Computed values

Sr<sub>2</sub>LaNbO<sub>6</sub> in C2/m / r²SCAN / mean distance from Sr to its 5 nearest neighbours: 2.562 Å
BaSrZnTeO<sub>6</sub> in Cm / r²SCAN / mean distance from Sr to its 5 nearest neighbours: 2.740 Å / mean distance from Ba to its 5 nearest neighbours: 2.788 Å